Computed values

We ran PBE0-D3(BJ)//ωB97X-D3(BJ) on the gas-phase dissociative electron attachment e⁻ + SiHEt3 → SiHEt2 + C2H5⁻ (remark: not checked against measurements) and found that its thermodynamic energy threshold E_thr at 0 K is 3.92 eV.

We ran rev-vdW-DF2 on C₂H₆ adsorbed on Ru(0001) with an O precoverage of 11.8 nm⁻² (A = 1.02 nm²) (remark: this method missed its lab check on clean surfaces) and found that its adsorption energy ΔE_ads (exothermic negative) is -0.24 eV and its ΔE_ads relative to the clean surface (positive = weaker adsorption) is 0.03 eV.

When a freestanding nanowire (growth direction [110], diameter 0.93 nm) of CoAl (Pm3̄m) (24 atoms per unit cell, composition Al₁₂Co₁₂) is calculated with PBEsol, the average relaxation-induced bond strain with respect to the ideal as-cut geometry is -1.3 % and the maximum wire width measured from nucleus to nucleus is 8.3 Å.

We ran rev-vdW-DF2//r2SCAN+rVV10 on the reaction SiMe2(NMe2)2 → C6H17N2Si* + H* (by C-H scission; SiMe2(NMe2)2 = bis(dimethylamino)dimethylsilane) on bare cobalt(0001) (supercell area of 0.84 nm²) (remark: r2SCAN+rVV10 missed its lab check on barriers; crowded by its periodic images) and found that its reaction barrier from the adsorbed state is 0.58 eV and its apparent barrier (transition state vs. separated reactants) is -0.52 eV.

When the reaction Mo(cht)(CO)3 → Mo(cht)(CO)2* + CO (Mo(cht)(CO)3 = tricarbonyl(cycloheptatriene)molybdenum) at a full inhibitor layer of butylphosphonic acid (bound by BuPO3H2 + OH* → PC4H10O3* + H2O; 5.4 per nm²) on amorphous Al₂O₃ with 7.2×10¹⁴ OH/cm² (lateral cell area 1.11 nm², under 10 Pa of gas) is calculated with transition-state theory on r2SCAN+rVV10 (remark: not checked against measurements; from a constrained structure, not a true saddle; one patch of a glass that a learned potential made; the final products' energy is unknown; the reference layer relaxed to a lower form; the slab has a lower form; with estimated vibrations), the lg(r_net / s⁻¹) per site, competing pathways excluded, T = 150 °C is -154.4, the lg(r_net / s⁻¹) per site, competing pathways excluded, T = 250 °C is -125.3 and the lg(r_net / s⁻¹) per site, competing pathways excluded, T = 350 °C is -105.5.

When the noncentrosymmetric orthorhombic Pca2₁ polymorph of Hf₀.₅Zr₀.₅O₂ (-2% biaxially strained (001) film, disorder represented by a single Hf₁₆Zr₁₆O₆₄ SQS, concerted polarization flip along the tetragonal pathway) is calculated with LDA (remark: the same calculation in r2SCAN+rVV10 missed its lab check; real films switch at far lower fields), the intrinsic E_c from the steepest slope of the path (forward) is 15.0 MV/cm and the theoretical intrinsic coercivity from the steepest slope of the polarization-reversal path, backward is 15.0 MV/cm.

We ran r2SCAN+rVV10//rev-vdW-DF2 on the reaction ring-C6* → chain-C6* on Si-terminated tetragonal WSi2(112) (chain-C6: a chain of bare carbon atoms, ring-C6: a ring of bare carbon atoms) (remark: not checked against measurements; the surface itself rearranges; a pose that displaces a surface atom is lower) and found that its ΔE of reaction with adsorbates at infinite separation is -1.98 eV.

When a slab model of the monoclinic HfO₂ (1̄01) surface (P21/c, free-standing, 8 cation layers) (3 H₂O adsorbed on each surface per 35 Å² cell) is calculated with PBEsol on r2SCAN+rVV10 geometries (remark: not checked against measurements; sensitive to the arrangement of H), the absolute electrostatic potential energy difference between the vacuum regions on either side of the slab is 0.07 eV.

When a stack of α-In2Se3-type Ga2Se3 (fourfold side up), α-In2Se3-type Ga2Se3 (fourfold side up) and α-In2Se3-type Ga2Se3 (fourfold side down) (bottom to top) in AcBbA BaCcB CaAbC stacking (anion positions in capital letters, lowest atomic plane first) is calculated with LDA (remark: not checked against measurements; rough, as the gap is nearly or fully closed; the LDA lacks long-range dispersion), the per-interface interlayer cohesive energy is 9.42 meV Å⁻².

When one Ar atom in amorphous silicon oxycarbide with 9% C and no H (modelled as Si42C10O64) (at one cell's bottleneck, in a ring of 9 Si and 9 O atoms, centred 2.46 Å from the nearest atom of the undisturbed glass, closest contact Ar to O 2.61 Å) is calculated with r2SCAN+rVV10 (remark: the glass is a bond-switching model), the hop length is 5.3 Å, the maximum host-atom displacement between the endpoints of the migration step is 0.0 Å, the migration energy E_m for that individual jump from its shallower side, computed with coarser settings is 0.64 eV and the single-hop migration barrier from the deeper site (coarser settings) is 0.76 eV.

When a substitutional phosphorus impurity at the silicon site (P_{Si}) in β-Si₃N₄ (lowest-energy structure taken separately for each charge) is calculated with HSE06 (remark: not checked against measurements), the defect relaxation volume in charge state -1 at E_F = E_VBM is 2.0 Å3, the defect relaxation volume in charge state -1 at E_F = E_CBM is -0.2 Å3, the rate of change of the formation energy with equibiaxial tensile strain in (001), charge -1, Fermi level at the top of the valence band is -160 meV/%, the lowest slope of formation energy vs. tensile strain among defect orientations, uniaxial stress along [100], charge -1, Fermi level at the valence band maximum is -73 meV/% and the max. dE_f/dε over orientations (uniaxial stress ∥ [100], tensile ε > 0, q = -1, E_F = E_VBM) is 1 meV/%.

When the band of the O-H stretch of weakly hydrogen-bonded OH bonded to Si (the higher in wavenumber of 2 such; one mode per cell) at the reacting site before the step O-HfCl3* + NH3 → O-HfCl2(NH2)* + HCl (earlier: HfCl4 binds at O-H and loses Cl as HCl) on hydroxylated (101) face of α-cristobalite SiO₂ with 4.9 OH nm⁻² present as single silanols (simulation cell of 1.6 nm²) is calculated with rev-vdW-DF2 (remark: not checked against measurements), the infrared intensity per cell for polarization perpendicular to the surface is 1.9 km/mol.

When the reaction NH3* → NH2* + H* on Rh(211) is calculated with harmonic transition-state theory on rev-vdW-DF2 (remark: this method missed its lab check on barriers), the log10(k_1/s⁻¹), forward step, T = 200 °C is 4.2, the log10(k_1/s⁻¹), forward step, T = 300 °C is 5.6, the log10(k_1/s⁻¹), forward step, T = 400 °C is 6.5, the lg(k_rev/s⁻¹) at 300 °C, site-normalised, unit coverages is 2.5 and the log₁₀ of the surface reaction probability per collision from the gas phase at 300 °C is -0.1.

When the cobalt interstitial (Coᵢ) in wurtzite GaN (overall spin moment 3 μB when the defect charge is +2, 2 μB when it is +1) is calculated with DD-r2SCAN, the mass-weighted displacement ΔQ between charge states +2 and +1 is 1.50 amu^½ Å and the ΔR_max between charge states +2 and +1 is 0.06 Å.

When the aqueous cleavage of the Ge-Ge bond of Ge(GeH3)(OH)2-GeH3 (a cluster model of germanium) by HF with acetic acid (associative mechanism, 3 additional explicit waters, preformed etchant complex at 1 mol/L) is calculated with r2SCAN-D4/SMD//B3LYP-D4 (remark: this method missed its lab check; ωB97M-V's barriers for Ge and SiGe are far above those from measured etch rates), the Gibbs energy of activation at 25 °C taken as the largest increase from the reactants or any preceding minimum is 123.2 kJ mol⁻¹ and the decadic logarithm of the Eyring–Polanyi rate per bond in s⁻¹ at 25 °C with the pre-formed etchant complex at 1 mol dm⁻³ is -8.8.

When surface-bound AlF on the mixed Al/Ni-terminated (110) plane of NiAl (A = 0.94 nm²) is calculated with rev-vdW-DF2 (remark: not checked against measurements), the ΔE_ads per adsorbate (mean, 1.1 nm^-2, negative = exothermic) is -2.16 eV, the ΔE_ads per adsorbate (mean, 8.5 nm^-2, negative = exothermic) is -2.43 eV, the ΔE_ads per adsorbate (mean, 9.6 nm^-2, negative = exothermic) is -2.39 eV and the ΔE_ads per adsorbate (mean, 10.7 nm^-2, negative = exothermic) is -2.35 eV.